According to WC, Co3NiCu8 in P-3m1 has a density of electronic states g(E) within roughly 0.4 eV on either side of the Fermi level of 0.805 states/eV per atom, a spin polarisation in the vicinity of the Fermi level of -49.58 % and a largest single-site spin moment (m_max) of 1.537 μ_B.
At the rev-vdW-DF2 level, ZrCuSn in P-6m2 (in the ZrCuGa lattice) shows a density of electronic states g(E) within roughly 0.4 eV on either side of the Fermi level of 0.427 states/eV per atom.
According to DFT (r2SCAN), Ti3W3Al2C4 in P-3m1 has a density of electronic states g(E) within roughly 0.4 eV on either side of the Fermi level of 0.412 states/eV per atom.
According to DFT (LDA), HfZrB2 in Amm2 has a density of electronic states g(E) within roughly 0.4 eV on either side of the Fermi level of 0.610 states/eV per atom.
At the DFT (LDA) level, HfZr2Rh6Ga3 in Immm shows a density of electronic states g(E) within roughly 0.4 eV on either side of the Fermi level of 0.322 states/eV per atom.
According to DFT (r2SCAN), Sc4HfTiIr6 in C2/m (biaxial ε∥ = -0.5%, (100) plane) has a density of electronic states g(E) within roughly 0.4 eV on either side of the Fermi level of 0.453 states/eV per atom, an E_strain of 0.925 meV atom⁻¹ and a mean biaxial stress (tension positive) of -1.690 GPa.
According to DFT (LDA), Pd2CuZn in Cmmm has a density of electronic states g(E) within roughly 0.4 eV on either side of the Fermi level of 0.232 states/eV per atom.
According to DFT (PBEsol), LuSc3Hf2C4 in C2 has a density of electronic states g(E) within roughly 0.4 eV on either side of the Fermi level of 0.444 states/eV per atom, a Hill shear modulus of 98.10 GPa, a Hill-averaged Young's modulus of 237.4 GPa, a Γ-point frequency of the computational cell's topmost phonon branch of 622.3 cm⁻¹, a ΔH_mix relative to Sc2HfC2 (Immm) and Lu2HfC2 (Immm) of 5.105 meV atom⁻¹ and a νH of 0.210.
According to PBEsol+SOC, RuCo2Ni2 in C2/m has a density of electronic states g(E) within roughly 0.4 eV on either side of the Fermi level of 1.342 states/eV per atom, a largest single-site spin moment (m_max) of 1.680 μ_B and a maximum absolute m_orb over all atomic sites of 0.078 μ_B.
At the HISS level, In3N2P in P3m1 shows a density of electronic states g(E) within roughly 0.4 eV on either side of the Fermi level of 0.037 states/eV per atom.
At the hybrid DFT (HSE06) level, Nb8Ni3Ru in C2/m (biaxial ε∥ = -2%, (001) plane) shows a density of electronic states g(E) within roughly 0.4 eV on either side of the Fermi level of 0.739 states/eV per atom, an E_strain of 11.17 meV atom⁻¹ and a mean biaxial stress (tension positive) of -5.653 GPa.
At the hybrid DFT (HSE06) level, BaCa3Ag2 in P4mm shows a density of electronic states g(E) within roughly 0.4 eV on either side of the Fermi level of 0.743 states/eV per atom.